DFT results

A 2D form of In2SbBr (with the lattice vectors of In2SbCl) was studied in DFT (PBEsol), where its calculated lowest direct band-gap energy E_dir equals 1.416 eV.

cubic TiSiO4 (F-43m, No. 216) was studied in DFT (PBE) (remark: without LO-TO splitting), where its top zone-centre optical mode equals 1054 1/cm.

Within PBE+D3(BJ), beta-GaS (under biaxial strain of +1% in the (0001) plane) is found to have a strain energy per atom of 1.534 meV per atom and a half-trace of the in-plane stress tensor (compression negative) of 1.284 GPa.

Within DFT (PBE), In2PAs (P-4m2) (+3% biaxial strain in the (001) plane, other dimensions held) (remark: without LO-TO splitting) is found to have a top zone-centre optical mode of 260 1/cm.

Within SevenNet-l3i5 (machine-learned potential), rhombohedral GaSc2YN4 (R-3m, No. 166) (ordered R-3m structure with 20% unlike-atom pairs) is found to have a GH of 91.09 GPa, a VRH Young's modulus of 234.3 GPa, an ω_max(Γ) of the simulation cell of 668.7 1/cm and an energy measured from that of the R3m ordering with an unlike-pair fraction of 20% of 0.139 meV per atom.

Within r²SCAN+D3(BJ), InGaSe2 (R3m) (+1.5% uniaxial strain along [1-100]) (remark: without LO-TO splitting) is found to have a top zone-centre optical mode of 268 1/cm.

Within r²SCAN+rVV10, rhombohedral SnPb (R-3m, No. 166) (initial structure: CuPt type) is found to have an atomic volume of 28.9 A^3/atom.

Within DFT (PBEsol), MgSiSb2 (Pna21) is found to have an atomic volume of 30.1 A^3/atom.